DFT results

r2SCAN predicts that BaAu2SiSe4 [I222] has an effective mass of electrons of 0.28 m_0.

PBEsol predicts that CaLaAuSSe2 [Cmcm] (at 2 GPa) has an effective mass of electrons of 0.22 m_0.

PBEsol gives potassium fluoride (KF5) [I41/amd] an effective mass of electrons of 0.47 m_0.

rev-vdW-DF2 gives Ge2ZnO3 [P21/m] (on the lattice of Sn2ZnO3) an effective mass of electrons of 0.84 m_0.

PBEsol+D3 gives COTe [R3m] an effective mass of electrons of 0.93 m_0.

PBEsol gives CLiN [Pnma] an effective mass of electrons of 1.35 m_0.

r2SCAN predicts that barium calcium mercury phosphide (BaCaHgP2) [Cmc21] has an effective mass of electrons of 0.20 m_0.

Experimentally, unstrained WO3 (P21/c) has an electron mass of 0.9 m_e (298 K, approximate value). LDA predicts that WO3 [P4/nmm] (+4.5% shear strain between [100] and [001]) (remark: doubtful) has an effective mass of electrons of 0.22 m_0.

r2SCAN+D4 gives C18H4Cl4As4S4 [P-1] (-1.5% strain applied along the [001] axis) an effective mass of electrons of 3.07 m_0.

r2SCAN gives Ba2AsTaO6 [Fm-3m] an effective mass of electrons of 0.69 m_0.

r2SCAN+D3(BJ) gives Ga4BP5 [R3m] (at 9 GPa) an effective mass of electrons of 0.39 m_0.

r2SCAN gives magnesium molybdenum tungsten nitride (Mg4Mo3WN8) [Imm2] (-3% (001) biaxial strain, out-of-plane dimension fixed) an effective mass of electrons of 0.58 m_0.

In experiments on Bi2Te3 (tetradymite, R-3m), the electron mass is 0.58 m_e (density-of-states). PBEsol+D3(BJ) gives bismuth telluride (Bi2Te3) [P-3m1] an effective mass of electrons of 0.11 m_0.

PBEsol gives Cd2SSeTe2Zn2 [Amm2] (under biaxial strain of -0.8% in the (001) plane) an effective mass of electrons of 0.07 m_0.

r2SCAN predicts that barium aluminum gallium oxide (BaAl2Ga2O7) [P63/m] (under 6 GPa pressure) has an effective mass of electrons of 0.40 m_0.

LDA predicts that alpha-Cl6W (under +4.5% shear between [1-100] and [11-20]) (remark: doubtful) has an effective mass of electrons of 1.48 m_0.

r2SCAN predicts that K2Sb2TeSe3 [P1] (on the lattice of Rb2Sb2TeSe3) has an effective mass of electrons of 0.48 m_0.

PBEsol gives GeSi7 [Cm] (under biaxial strain of +1.6% in the (010) plane) (remark: doubtful) an effective mass of electrons of 0.27 m_0.

r2SCAN+D3(BJ) predicts that HfS3Se3Zr2 [Cm] (+1.6% (001) biaxial strain, out-of-plane dimension fixed) (remark: doubtful) has an effective mass of electrons of 0.71 m_0.

r2SCAN+D3(BJ) gives GeI3F [Pnma] (at 4.5 GPa) an effective mass of electrons of 0.61 m_0.

PBEsol predicts that barium hafnium selenide (BaHfSe3) [I4/mcm] has an effective mass of electrons of 0.28 m_0.

GLLB-SC predicts that Ge3N8Si3 [R3] (-1.5% strain applied along the [0001] axis) has an effective mass of electrons of 0.36 m_0.

rVV10 predicts that C20H17N3O3 [P1] (under 1 GPa pressure) (remark: doubtful) has an effective mass of electrons of 4.30 m_0.

PBEsol gives As2CsMg3SbZn [Pmm2] an effective mass of electrons of 0.15 m_0.